Computed values

orthorhombic Nb3CoSe8 [#25]
functional: r2SCAN+rVV10
Bader partial charge averaged over Co sites: 0.53 e
Bader partial charge averaged over Nb sites: 1.51 e
Bader partial charge averaged over Se sites: -0.63 e

monoclinic Hf3Ca2O8 [#12]
functional: r2SCAN
Bader partial charge averaged over Ca sites: 1.64 e
Bader partial charge averaged over Hf sites: 2.65 e
Bader partial charge averaged over O sites: -1.40 e

monoclinic CmBr2Cl [#6]
functional: r2SCAN+rVV10
mean net atomic charge of curium from Bader analysis: 2.00 e
Bader partial charge averaged over Br sites: -0.64 e
Bader partial charge averaged over Cl sites: -0.71 e

orthorhombic Ba4B2ON4 [#64]
functional: r2SCAN
Bader partial charge averaged over Ba sites: 1.49 e
Bader partial charge averaged over B sites: 2.05 e
Bader partial charge averaged over O sites: -1.46 e
Bader partial charge averaged over N sites: -2.15 e